DFT results

Q: What does HSE06+D3 give for CuAu$_{3}$TeSe (space group #160)?
A: The cell volume per atom is 24.4 Å3/atom.